DFT results

At the r2SCAN+rVV10 level, a vacuum-separated Hf0.5Zr0.5O2 (011) slab containing 12 cation planes and constructed from the non-centrosymmetric orthorhombic structure (space group Pca2_1) (polar axis along c, alternating Hf and Zr planes, clean surfaces) (remark: this method missed its lab check; it may have no barrier to the lower form; only metastable) shows a relative change in interlayer spacing from the bulk value for cation layers 1 and 2 (layer 1 at the positive face of the polarisation) of -1.7 %, a relative change in interlayer spacing from the bulk value for cation layers 2 and 3 (layer 1 at the positive face of the polarisation) of -2.8 %, a relative change in interlayer spacing from the bulk value for cation layers 3 and 4 (layer 1 at the positive face of the polarisation) of 1.0 %, a relative change in interlayer spacing from the bulk value for cation layers 4 and 5 (layer 1 at the positive face of the polarisation) of 1.3 %, a relative change in interlayer spacing from the bulk value for cation layers 5 and 6 (layer 1 at the positive face of the polarisation) of 0.9 % and a relative change in interlayer spacing from the bulk value for cation layers 6 and 7 (layer 1 at the positive face of the polarisation) of 0.4 %.

According to r2SCAN+rVV10, a freestanding rutile-type GeO2 (P42/mnm) nanosheet with (101) faces and a thickness of 6 cation layers (2×1 surface cell of 46 Å², each face with 1 units of 3 O exchanged for 2 N) (remark: not checked against measurements) has a bulk-referenced out-of-plane strain between cation planes 1 and 2 (labeled from the surface, two-face average) of -2.0 %, a bulk-referenced out-of-plane strain between cation planes 2 and 3 (labeled from the surface, two-face average) of -0.2 % and a bulk-referenced out-of-plane strain between cation planes 3 and 4 (labeled from the surface, two-face average) of 0.4 %.

According to r2SCAN+rVV10, a free-standing fluorite (Fm-3m) CeO2(111) slab with 5 cation layers (uncapped, biaxial strain: -2%) (remark: this method missed its lab check) has a bulk-referenced out-of-plane strain between cation planes 1 and 2 (labeled from the surface, two-face average) of -0.6 % and a bulk-referenced out-of-plane strain between cation planes 2 and 3 (labeled from the surface, two-face average) of 0.1 %.

At the r2SCAN+rVV10 level, a free-standing (010) film of 10 cation layers cut from β (C2/m) Ga2O3 (indexed on a 12.2 × 3.0 × 5.8 Å cell, with 2 × (O replaced by 2 Cl) on each face per 69 Å² cell) (remark: not checked against measurements) shows a bulk-referenced out-of-plane strain between cation planes 1 and 2 (labeled from the surface, two-face average) of 14.6 %, a bulk-referenced out-of-plane strain between cation planes 2 and 3 (labeled from the surface, two-face average) of -6.0 %, a bulk-referenced out-of-plane strain between cation planes 3 and 4 (labeled from the surface, two-face average) of 4.2 %, a bulk-referenced out-of-plane strain between cation planes 4 and 5 (labeled from the surface, two-face average) of -2.5 % and a bulk-referenced out-of-plane strain between cation planes 5 and 6 (labeled from the surface, two-face average) of 2.1 %.

According to r2SCAN+rVV10, a vacuum-separated HfO2 (111) slab containing 5 cation layers and constructed from the monoclinic structure (space group P21/c) (replacement of 3 O by 2 N at an areal density of 1 per 49 Å² on each face) (remark: not checked against measurements) has a bulk-referenced out-of-plane strain between cation planes 1 and 2 (labeled from the surface, two-face average) of -0.8 % and a bulk-referenced out-of-plane strain between cation planes 2 and 3 (labeled from the surface, two-face average) of 0.2 %.

At the r2SCAN+rVV10 level, a free-standing (001) film of 6 cation layers cut from polar orthorhombic (Pca21) ZrO2 (polar axis c, with 1 × (O²⁻ added on the positive face and O²⁻ taken off on the negative face) per 27 Å² cell, faces named by its polarization as cut) (remark: not checked against measurements; the film left that phase as it relaxed, and what it became depends on the search) shows a relative change in interlayer spacing from the bulk value for cation layers 1 and 2 (layer 1 at the positive face of the polarisation) of 4.7 %, a relative change in interlayer spacing from the bulk value for cation layers 2 and 3 (layer 1 at the positive face of the polarisation) of 4.3 %, a relative change in interlayer spacing from the bulk value for cation layers 3 and 4 (layer 1 at the positive face of the polarisation) of 4.1 % and a relative change in interlayer spacing from the bulk value for cation layers 4 and 5 (layer 1 at the positive face of the polarisation) of 4.3 %.

According to r2SCAN+rVV10, a free-standing (0001) film of 3 cation layers cut from wurtzite (P63mc) GaN (2×2 cell, with 3 × (OH⁻ added on the positive face and H⁺ added on the negative face) per 35 Å² cell) (remark: not checked against measurements) has a relative change in interlayer spacing from the bulk value for cation layers 1 and 2 (layer 1 at the positive face of the polarisation) of 8.4 % and a relative change in interlayer spacing from the bulk value for cation layers 2 and 3 (layer 1 at the positive face of the polarisation) of -0.1 %.